Simulation summary

PBEsol, from the optical spectrum run on LiAlGe (P4/nmm), wavelength: 250, thickness: 10 finished: free-carrier plasma energy = 2.43 eV
r²SCAN, from the optical spectrum run on Mg6Ir7Al16 (Fm-3m) finished: free-carrier plasma energy = 2.95 eV
r²SCAN+rVV10, from the optical spectrum run on Sc2PbC MAX phase finished: free-carrier plasma energy = 4.62 eV
r²SCAN+rVV10, from the optical spectrum run on RbCuTe2 (P4/nmm) finished: free-carrier plasma energy = 4.99 eV
r²SCAN+rVV10, from the optical spectrum run on Y6B7F6 (Amm2) finished: free-carrier plasma energy = 3.88 eV
r²SCAN+rVV10, from the optical spectrum run on CsInI3 (Pm-3m) finished: free-carrier plasma energy = 2.90 eV
r²SCAN, from the optical spectrum run on K6HCl3 (P3m1) finished: free-carrier plasma energy = 2.11 eV
r²SCAN+rVV10, from the optical spectrum run on AcCBr (C2/m) finished: free-carrier plasma energy = 3.10 eV
r²SCAN+rVV10, from the optical spectrum run on NbTe2 (R-3m) finished: free-carrier plasma energy = 3.33 eV
r²SCAN, from the optical spectrum run on NiGaGe (F-43m) finished: free-carrier plasma energy = 7.38 eV
r²SCAN, from the optical spectrum run on ScFeCoSi2 (I-4m2) finished: free-carrier plasma energy = 4.43 eV
r²SCAN+D4, from the optical spectrum run on ZrTe3 (P21/m) finished: free-carrier plasma energy = 3.12 eV
r²SCAN, from the optical spectrum run on layered LiTiO2 finished: free-carrier plasma energy = 2.74 eV
PBEsol, from the optical spectrum run on K3TiPt2 (P-3m1), wavelength: 633, thickness: 10 finished: free-carrier plasma energy = 2.51 eV
r²SCAN+rVV10, from the optical spectrum run on Ba3Pt4Sb2 (P-62m) finished: free-carrier plasma energy = 2.77 eV
r²SCAN, from the optical spectrum run on K2Ag2Cl (P4/mmm) finished: free-carrier plasma energy = 4.73 eV
r²SCAN, from the optical spectrum run on γ2′-AuCd, wavelength: 633, thickness: 10 finished: free-carrier plasma energy = 8.87 eV
r²SCAN, from the optical spectrum run on Li4Pd3Bi3 (I-4m2) finished: free-carrier plasma energy = 5.97 eV
r²SCAN+rVV10, from the optical spectrum run on SrZnH (Pnma) finished: free-carrier plasma energy = 3.17 eV
r²SCAN, from the optical spectrum run on Pd2Sb (I4/mmm) finished: free-carrier plasma energy = 5.36 eV
r²SCAN, from the optical spectrum run on Li5BaHg2 (R-3m), wavelength: 555, thickness: 10 finished: free-carrier plasma energy = 4.08 eV
r²SCAN, from the optical spectrum run on CoSbTe (Pmn21) finished: free-carrier plasma energy = 1.87 eV
r²SCAN, from the optical spectrum run on K2Li7Au (Amm2) finished: free-carrier plasma energy = 3.59 eV
PBEsol, from the optical spectrum run on distorted rutile MoO2, wavelength: 633, thickness: 200 finished: free-carrier plasma energy = 2.61 eV